Simulation summary

| Crystal | Case | Functional | Remark | Result |
|---|---|---|---|---|
| amorphous Ta2O5 with 4.7 OH per nm² | reaction O-H* + MoO2Cl2 → O-MoO2Cl* + HCl at a full inhibitor layer of trimethoxy(propyl)silane (bound by Si(nPr)(OMe)3 + H* → SiC5H13O2* + CH4O; 1.6 per nm²), less one molecule per cell,, 1.27 nm² cell | optB88-vdW//r2SCAN+rVV10 | not checked against measurements; an unconfirmed saddle; one patch of a glass that a learned potential made; the slab has a lower form | ETS relative to the separated reactants -0.55 eV; activation barrier from the adsorbed state 0.63 eV; transition-state energy difference between the inhibited and uninhibited surfaces (inhibited − uninhibited, each at its best site) 0.70 eV |
| amorphous-phase HfSiO₄ | reaction Si-O + H2 → Si-H + H-O of one molecule with one Si-O bond, lowest found in a search over such bonds | r2SCAN+rVV10 | barely checked against measurements; a learned potential made the glass; probably about 0.2 eV too low, to judge by coupled cluster on molecules; the search is unsure in glasses with a metal; the attacked bond doesn't fully break | E(TS) − E(free molecule) − E(empty glass) 1.46 eV |